Relaxed structures from a DFT study of Hf(HF)(NH)F2 adsorbed on Hf/N-terminated HfN(100)

They can include metastable forms and reference structures, such as a clean host or a free molecule. Learned potentials proposed many of the starting structures, and made any amorphous part.

A slab (F3H2Hf41N41), relaxed in rev-vdW-DF2 with the first 40 atoms held:
87
Lattice="10.1277 0 0 0 10.1277 0 0 0 25" pbc="T T F"
N 0.01 0 6
Hf 5.074 0 6
N 3.048 1.013 6
Hf 8.112 1.013 6
Hf 1.023 2.026 6
N 6.087 2.026 6
Hf 4.061 3.038 6
N 9.125 3.038 6
N 2.035 4.051 6
Hf 7.099 4.051 6
Hf 0.01 5.064 6
N 5.074 5.064 6
Hf 3.048 6.077 6
N 8.112 6.077 6
N 1.023 7.089 6
Hf 6.087 7.089 6
N 4.061 8.102 6
Hf 9.125 8.102 6
Hf 2.035 9.115 6
N 7.099 9.115 6
Hf 0.01 0 8.265
N 5.074 0 8.265
Hf 3.048 1.013 8.265
N 8.112 1.013 8.265
N 1.023 2.026 8.265
Hf 6.087 2.026 8.265
N 4.061 3.038 8.265
Hf 9.125 3.038 8.265
Hf 2.035 4.051 8.265
N 7.099 4.051 8.265
N 0.01 5.064 8.265
Hf 5.074 5.064 8.265
N 3.048 6.077 8.265
Hf 8.112 6.077 8.265
Hf 1.023 7.089 8.265
N 6.087 7.089 8.265
Hf 4.061 8.102 8.265
N 9.125 8.102 8.265
N 2.035 9.115 8.265
Hf 7.099 9.115 8.265
Hf 8.103 1 10.52
Hf 1.022 2.028 10.511
Hf 4.074 3.052 10.516
Hf 7.095 4.079 10.521
Hf 0 5.076 10.521
Hf 3.079 6.092 10.518
Hf 9.1 8.101 10.524
Hf 2.059 9.107 10.524
Hf 5.086 10.099 10.52
N 3.054 1.018 10.553
N 6.088 2.027 10.563
N 9.12 3.039 10.551
N 2.036 4.06 10.553
N 5.077 5.064 10.571
N 8.107 6.086 10.572
N 1.028 7.093 10.55
Hf 6.079 7.1 10.642
N 4.059 8.107 10.559
N 7.094 9.105 10.588
N 0.014 10.124 10.559
Hf 0.029 0.009 12.709
Hf 3.048 1.039 12.693
Hf 6.094 2.027 12.702
Hf 9.13 3.027 12.695
Hf 2.022 4.05 12.691
Hf 1.024 7.094 12.689
N 5.071 0.046 12.762
N 1.023 2.032 12.843
N 4.061 3.037 12.831
N 7.12 4.049 12.805
Hf 5.06 5.014 12.815
N 0.041 5.056 12.811
N 3.041 6.067 12.786
Hf 8.201 6.06 12.789
N 9.156 8.111 12.813
N 2.011 9.142 12.837
Hf 7.151 9.171 12.834
N 8.122 1.03 12.858
N 6.056 7.076 12.914
Hf 3.988 8.171 12.881
F 5.327 5.249 14.947
N 4.214 8.15 15.045
F 8.638 5.799 15.121
Hf 5.945 7.275 15.069
H 3.493 8.479 15.688
H 8.162 6.286 15.883
F 7.238 6.968 16.625

A slab (F3H2Hf41N41, net moment 0.3 μB), relaxed in rev-vdW-DF2 with the first 40 atoms held:
87
Lattice="10.1277 0 0 0 10.1277 0 0 0 25" pbc="T T F"
N 0.01 0 6
Hf 5.074 0 6
N 3.048 1.013 6
Hf 8.112 1.013 6
Hf 1.023 2.026 6
N 6.087 2.026 6
Hf 4.061 3.038 6
N 9.125 3.038 6
N 2.035 4.051 6
Hf 7.099 4.051 6
Hf 0.01 5.064 6
N 5.074 5.064 6
Hf 3.048 6.077 6
N 8.112 6.077 6
N 1.023 7.089 6
Hf 6.087 7.089 6
N 4.061 8.102 6
Hf 9.125 8.102 6
Hf 2.035 9.115 6
N 7.099 9.115 6
Hf 0.01 0 8.265
N 5.074 0 8.265
Hf 3.048 1.013 8.265
N 8.112 1.013 8.265
N 1.023 2.026 8.265
Hf 6.087 2.026 8.265
N 4.061 3.038 8.265
Hf 9.125 3.038 8.265
Hf 2.035 4.051 8.265
N 7.099 4.051 8.265
N 0.01 5.064 8.265
Hf 5.074 5.064 8.265
N 3.048 6.077 8.265
Hf 8.112 6.077 8.265
Hf 1.023 7.089 8.265
N 6.087 7.089 8.265
Hf 4.061 8.102 8.265
N 9.125 8.102 8.265
N 2.035 9.115 8.265
Hf 7.099 9.115 8.265
Hf 5.069 0 10.507
N 3.041 1.01 10.55
Hf 8.12 1.029 10.523
Hf 1.013 2.055 10.521
Hf 4.048 3.051 10.519
Hf 7.127 4.065 10.524
Hf 3.015 6.074 10.524
Hf 6.101 7.078 10.526
Hf 9.135 8.07 10.52
Hf 2.018 9.095 10.527
N 0.007 0.004 10.553
N 6.082 2.029 10.55
N 9.127 3.045 10.572
N 2.036 4.054 10.567
Hf 0.009 5.076 10.625
N 5.07 5.065 10.56
N 8.122 6.073 10.562
N 1.019 7.091 10.578
N 4.06 8.098 10.557
N 7.104 9.118 10.56
Hf 0.002 0.01 12.693
Hf 3.046 0.995 12.69
Hf 6.066 2.029 12.694
Hf 5.075 5.068 12.703
Hf 4.077 8.105 12.701
Hf 7.091 9.139 12.707
N 5.067 0.004 12.838
N 8.096 1.003 12.841
N 1.024 2.018 12.793
N 4.071 3.031 12.835
Hf 9.071 2.974 12.825
Hf 2.111 4.009 12.806
N 7.075 4.041 12.802
N 3.061 6.081 12.79
Hf 8.012 6.125 12.815
N 9.102 8.138 12.764
N 0.024 5.067 12.902
N 6.056 7.11 12.859
Hf 1.044 7.18 12.92
N 2.041 9.141 12.851
F 9.227 3.181 14.972
F 1.844 3.977 14.965
Hf 10.012 5.208 14.978
N 0.85 6.915 15.064
H 1.359 7.557 15.675
H 1.421 4.026 16.502
F 0.708 4.385 17.061

A slab (F3H2Hf41N41), relaxed in rev-vdW-DF2 with the first 40 atoms held:
87
Lattice="10.1277 0 0 0 10.1277 0 0 0 25" pbc="T T F"
N 0.01 0 6
Hf 5.074 0 6
N 3.048 1.013 6
Hf 8.112 1.013 6
Hf 1.023 2.026 6
N 6.087 2.026 6
Hf 4.061 3.038 6
N 9.125 3.038 6
N 2.035 4.051 6
Hf 7.099 4.051 6
Hf 0.01 5.064 6
N 5.074 5.064 6
Hf 3.048 6.077 6
N 8.112 6.077 6
N 1.023 7.089 6
Hf 6.087 7.089 6
N 4.061 8.102 6
Hf 9.125 8.102 6
Hf 2.035 9.115 6
N 7.099 9.115 6
Hf 0.01 0 8.265
N 5.074 0 8.265
Hf 3.048 1.013 8.265
N 8.112 1.013 8.265
N 1.023 2.026 8.265
Hf 6.087 2.026 8.265
N 4.061 3.038 8.265
Hf 9.125 3.038 8.265
Hf 2.035 4.051 8.265
N 7.099 4.051 8.265
N 0.01 5.064 8.265
Hf 5.074 5.064 8.265
N 3.048 6.077 8.265
Hf 8.112 6.077 8.265
Hf 1.023 7.089 8.265
N 6.087 7.089 8.265
Hf 4.061 8.102 8.265
N 9.125 8.102 8.265
N 2.035 9.115 8.265
Hf 7.099 9.115 8.265
Hf 5.059 0.03 10.518
Hf 8.099 1.025 10.516
Hf 1.052 2.038 10.52
Hf 7.072 4.046 10.521
Hf 0.023 5.055 10.52
Hf 3.05 6.051 10.524
Hf 6.075 7.08 10.521
Hf 9.122 8.101 10.511
Hf 2.044 9.138 10.524
N 0.005 0.006 10.553
N 3.044 1.011 10.559
N 6.087 2.028 10.571
Hf 4.05 3.031 10.642
N 9.124 3.039 10.563
N 2.045 4.046 10.588
N 5.064 5.058 10.572
N 8.112 6.072 10.551
N 1.026 7.094 10.559
N 4.058 8.107 10.55
N 7.09 9.116 10.553
Hf 10.111 -0.001 12.693
Hf 9.123 3.046 12.702
Hf 8.123 6.081 12.695
Hf 1.014 7.108 12.709
Hf 4.057 8.103 12.689
Hf 7.101 9.102 12.691
N 8.113 1.013 12.832
N 0.977 2.023 12.762
Hf 6.137 2.011 12.815
Hf 1.98 4.103 12.834
N 7.101 4.072 12.805
Hf 5.09 5.152 12.79
N 3.039 6.108 12.812
N 6.094 7.121 12.81
N 9.118 8.102 12.843
N 2.008 9.091 12.837
N 5.083 10.12 12.786
Hf 2.98 0.94 12.881
N 4.074 3.007 12.914
N 10.121 5.073 12.858
F 5.902 2.28 14.947
N 3.001 1.166 15.045
Hf 3.876 2.897 15.068
F 5.35 5.591 15.121
H 2.673 0.446 15.689
H 4.864 5.114 15.884
F 4.185 4.192 16.625

A slab (F3H2Hf41N41), relaxed in rev-vdW-DF2 with the first 40 atoms held:
87
Lattice="10.1277 0 0 0 10.1277 0 0 0 25" pbc="T T F"
N 0.01 0 6
Hf 5.074 0 6
N 3.048 1.013 6
Hf 8.112 1.013 6
Hf 1.023 2.026 6
N 6.087 2.026 6
Hf 4.061 3.038 6
N 9.125 3.038 6
N 2.035 4.051 6
Hf 7.099 4.051 6
Hf 0.01 5.064 6
N 5.074 5.064 6
Hf 3.048 6.077 6
N 8.112 6.077 6
N 1.023 7.089 6
Hf 6.087 7.089 6
N 4.061 8.102 6
Hf 9.125 8.102 6
Hf 2.035 9.115 6
N 7.099 9.115 6
Hf 0.01 0 8.265
N 5.074 0 8.265
Hf 3.048 1.013 8.265
N 8.112 1.013 8.265
N 1.023 2.026 8.265
Hf 6.087 2.026 8.265
N 4.061 3.038 8.265
Hf 9.125 3.038 8.265
Hf 2.035 4.051 8.265
N 7.099 4.051 8.265
N 0.01 5.064 8.265
Hf 5.074 5.064 8.265
N 3.048 6.077 8.265
Hf 8.112 6.077 8.265
Hf 1.023 7.089 8.265
N 6.087 7.089 8.265
Hf 4.061 8.102 8.265
N 9.125 8.102 8.265
N 2.035 9.115 8.265
Hf 7.099 9.115 8.265
Hf 5.061 0.004 10.522
Hf 8.136 1.018 10.521
Hf 4.028 3.029 10.52
Hf 7.112 4.039 10.527
Hf 0.022 5.033 10.521
Hf 3.033 6.052 10.516
Hf 6.086 7.088 10.512
Hf 9.131 8.107 10.518
Hf 2.03 9.135 10.524
N 0.018 0.01 10.572
N 3.049 1.011 10.562
N 6.08 2.023 10.552
N 9.122 3.035 10.559
N 2.038 4.059 10.557
N 5.073 5.057 10.556
N 8.118 6.073 10.557
N 1.023 7.084 10.561
N 4.057 8.091 10.554
N 7.097 9.118 10.558
Hf 1.029 2.036 10.653
Hf 6.087 2.018 12.689
Hf 5.093 5.059 12.698
Hf 8.107 6.09 12.699
Hf 1.018 7.088 12.704
Hf 4.062 8.082 12.695
Hf 7.083 9.107 12.71
Hf 3.112 0.954 12.791
N 8.094 0.996 12.809
N 4.081 3.028 12.787
Hf 9.043 3.053 12.792
N 7.077 4.053 12.841
N 10.117 5.074 12.787
N 3.061 6.087 12.817
N 6.083 7.082 12.843
N 9.114 8.081 12.847
N 2.044 9.086 12.814
Hf 10.1 10.044 12.778
N 5.087 10.111 12.842
N 1.021 2.038 12.912
Hf 2.068 4.097 12.92
Hf 0.979 2.061 15.003
N 1.924 3.808 14.996
F 2.865 0.917 15.077
F 9.198 2.807 15.065
H 2.006 4.437 15.798
H 2.22 0.578 16.427
F 1.411 0.852 16.931

A slab (F3H2Hf41N41), relaxed in rev-vdW-DF2 with the first 40 atoms held:
87
Lattice="10.1277 0 0 0 10.1277 0 0 0 25" pbc="T T F"
N 0.01 0 6
Hf 5.074 0 6
N 3.048 1.013 6
Hf 8.112 1.013 6
Hf 1.023 2.026 6
N 6.087 2.026 6
Hf 4.061 3.038 6
N 9.125 3.038 6
N 2.035 4.051 6
Hf 7.099 4.051 6
Hf 0.01 5.064 6
N 5.074 5.064 6
Hf 3.048 6.077 6
N 8.112 6.077 6
N 1.023 7.089 6
Hf 6.087 7.089 6
N 4.061 8.102 6
Hf 9.125 8.102 6
Hf 2.035 9.115 6
N 7.099 9.115 6
Hf 0.01 0 8.265
N 5.074 0 8.265
Hf 3.048 1.013 8.265
N 8.112 1.013 8.265
N 1.023 2.026 8.265
Hf 6.087 2.026 8.265
N 4.061 3.038 8.265
Hf 9.125 3.038 8.265
Hf 2.035 4.051 8.265
N 7.099 4.051 8.265
N 0.01 5.064 8.265
Hf 5.074 5.064 8.265
N 3.048 6.077 8.265
Hf 8.112 6.077 8.265
Hf 1.023 7.089 8.265
N 6.087 7.089 8.265
Hf 4.061 8.102 8.265
N 9.125 8.102 8.265
N 2.035 9.115 8.265
Hf 7.099 9.115 8.265
N 0.007 0.005 10.549
Hf 5.065 0.023 10.521
Hf 8.099 1.021 10.529
Hf 1.051 2.038 10.524
Hf 7.067 4.053 10.517
Hf 0.026 5.053 10.527
Hf 3.063 6.044 10.521
Hf 6.071 7.066 10.523
Hf 9.122 8.103 10.509
Hf 2.044 9.129 10.52
N 3.051 1.02 10.572
N 6.08 2.033 10.563
N 9.121 3.038 10.562
Hf 4.059 3.052 10.618
N 2.044 4.049 10.558
N 5.072 5.062 10.584
N 8.114 6.074 10.556
N 1.029 7.094 10.559
N 4.058 8.101 10.552
N 7.092 9.107 10.553
Hf 10.12 0.003 12.698
Hf 9.124 3.036 12.707
Hf 8.132 6.078 12.7
Hf 1.014 7.113 12.701
Hf 4.057 8.107 12.693
Hf 7.102 9.104 12.698
Hf 3.017 0.952 12.824
N 1.004 2.017 12.801
Hf 6.161 1.986 12.76
Hf 1.945 4.099 12.803
N 7.123 4.055 12.77
N 3.032 6.112 12.765
N 6.092 7.102 12.837
N 9.12 8.104 12.84
N 2.026 9.102 12.831
N 5.087 10.112 12.802
N 8.123 1.009 12.861
N 4.06 3.034 12.915
N 10.116 5.079 12.864
Hf 5.104 5.118 12.983
F 3.168 1.08 14.928
N 5.009 4.787 15.024
Hf 3.863 3.132 15.076
H 5.425 5.325 15.787
F 2.697 3.347 16.754
F 4.732 2.33 17.231
H 3.829 2.696 17.436
